DFT results

α-quartz SiO2(10-10) with 7.6 vicinal silanols per nm², band of the Si-O stretch of OH bonded to Si (the lower in wavenumber of 2 such; 3 modes per cell) at the reacting site before the step O-H* + HfCl4 → O-HfCl3* + HCl, A_cell = 1.3 nm²
functional: rev-vdW-DF2
remark: not checked against measurements
surface-normal component of the infrared intensity per cell: 23 km/mol